Simulation summary

| compound | theory | d_TS(C-H), breaking bond [Å] | TS imaginary mode frequency with a frozen slab (absolute value) [cm⁻¹] | net Bader charge of the adsorbate at the transition state [e] | ZPE difference between transition state and initial state [eV] |
|---|---|---|---|---|---|
| CH3CNHCH2* dissociation to CH3CNHCH* + H* at the (10-15) surface of ruthenium | rev-vdW-DF2 | 1.38 | 515 | -0.47 | -0.19 |